Mn2Fe2PtNi11 (space group P2/m), cobalt replacing iron, 1 in every 4 substituted | MACE-MPA-0 (machine-learned potential) | substitution energy E_sub: 0.48 eV
TiCu8 (space group I4/mmm), platinum replacing copper (next to 10 Cu and 2 Ti), 1 in every 24 substituted | MACE-MPA-0 (machine-learned potential) | substitution energy E_sub: -1.17 eV
ScSnTe (space group P4/nmm), indium replacing scandium, 1 in every 8 substituted | r²SCAN+SOC | substitution energy E_sub: 3.15 eV
MgNbGa2 (space group P4/mmm), Al substituting for Mg, 1 in 8 | r²SCAN+rVV10 | substitution energy E_sub: -0.10 eV
NbIr (space group Pmma), gold replacing niobium (site 2 of 2), 1 in every 12 substituted | HSE06 | substitution energy E_sub: 1.30 eV
Ga2Al3N2P3 (space group P1), germanium replacing aluminum (site 2 of 3), 1 in every 9 substituted | r2SCAN | substitution energy E_sub: 2.38 eV
Y5S7 (space group C2/m), selenium replacing sulfur (site 2 of 4), 1 in every 21 substituted | HSE06 | substitution energy E_sub: 0.48 eV
ordered ZrS0.5Se1.25Te0.25 (space group P3m1), arsenic replacing sulfur (site 1 of 2), 1 in every 6 substituted | r²SCAN+D3(BJ) | substitution energy E_sub: 2.74 eV
ordered InP0.75Sb0.25 (space group P1), lead replacing indium (site 1 of 8), 1 in every 16 substituted | MS1 (remark: doubtful: it includes the strain energy of another functional's geometry) | substitution energy E_sub: 1.28 eV
δ-tungsten mononitride (space group P-6m2), lanthanum replacing tungsten, 1 in every 18 substituted | HSE06 | substitution energy E_sub: -1.93 eV
ordered Cd0.75Hg0.25S0.75Se0.25 (space group R3m), aluminum replacing mercury, 1 in every 4 substituted | r2SCAN | substitution energy E_sub: -1.42 eV
LaScAu4In2 (space group R-3m), cadmium replacing gold (14-fold site), 1 in every 16 substituted | PET-OMat-S (machine-learned potential) | substitution energy E_sub: 0.66 eV
K2H2FeOF5 (space group C2/c), calcium replacing potassium, 1 in every 8 substituted | r2SCAN | substitution energy E_sub: -2.59 eV
Ag4SiSe4 (space group Cm), cobalt replacing silver (site 2 of 3), 1 in every 16 substituted | PBEsol | substitution energy E_sub: 1.15 eV
Mo2GaC MAX phase, sulfur replacing carbon, 1 in every 8 substituted | SevenNet-l3i5 (machine-learned potential) | substitution energy E_sub: 0.61 eV
ordered Sn0.2Ge0.8 (space group Cm), indium replacing tin (site 1 of 2), 1 in every 6 substituted | PET-OMAD-S (machine-learned potential) | substitution energy E_sub: 0.26 eV
Ir3Sn7 (space group Im-3m), iron replacing iridium, 1 in every 12 substituted | r2SCAN | substitution energy E_sub: 1.60 eV
ferroelectric LiNbO3 (space group R3c), Ir substituting for Nb, 1 in 8 | PET-OMat-S (machine-learned potential) | substitution energy E_sub: 7.50 eV
In4NPAs2 (space group Pm), antimony replacing phosphorus, 1 in every 4 substituted | MS0 (remark: doubtful: it includes the strain energy of another functional's geometry) | substitution energy E_sub: 0.83 eV
MgLa2GeO6 (space group R-3), Ba substituting for La, 1 in 6 | PET-OMat-S (machine-learned potential) | substitution energy E_sub: 3.56 eV
ordered Sn0.4Ge0.3Si0.3 (space group Cm), bismuth replacing germanium (site 1 of 3), 1 in every 9 substituted | r2SCAN (remark: doubtful: it includes the strain energy of another functional's geometry) | substitution energy E_sub: 0.71 eV
Na2TcI6 (space group R-3), tellurium replacing iodine, 1 in every 24 substituted | HSE06 (remark: doubtful: it includes the strain energy of another functional's geometry) | substitution energy E_sub: -0.22 eV
spinel GeCu2O4 (space group I41/amd), Ir substituting for Cu, 1 in 8 | LDA (remark: doubtful: it includes the strain energy of another functional's geometry) | substitution energy E_sub: 2.26 eV
Ag4BiSb (space group F-43m), Si substituting for Bi, 1 in 4 | LDA (remark: doubtful: it includes the strain energy of another functional's geometry) | substitution energy E_sub: 1.68 eV